First-principles data

[r²SCAN+rVV10] F-43m BAs(110) on F-43m AlP(110): work of separation = 1.29 J/m², shortest distance across = 2.02 Å, interface dipole = 0.21 eV
[r²SCAN+rVV10] Pm-3m Ca3SnO(110) on Ibam Ba2ZnSb2(010): work of separation = 0.51 J/m², shortest distance across = 3.17 Å, interface dipole = -0.15 eV